First-principles data

| crystal | symmetry | system | method | result | experiment |
|---|---|---|---|---|---|
| cubic aluminum nitride | F-43m | pressurized to 1.5 GPa | DFT-r2SCAN | cell parameter a 4.357 Å; mass density 3.292 g/cm³; mean NN distance 1.887 Å; shortest bond length from N to its first coordination sphere 1.887 Å; longest center-to-vertex distance in the N coordination polyhedron 1.887 Å; dilatation ΔV/V -0.695 % | AlN (P63mc) at ambient pressure: density = 3.3 g/cm³ (ceramic, AlN > 97%); AlN (zincblende, F-43m) at ambient pressure: a = 4.38 Å |
| MgZnTe2 | Pmc21 | +1.2% (100) biaxial strain | DFT-r2SCAN | cell parameter a 4.384 Å; length of lattice vector b 7.819 Å; c lattice constant 7.381 Å; mass density 4.526 g/cm³; mean NN distance 2.700 Å; shortest bond length from Mg to its first coordination sphere 2.788 Å | - |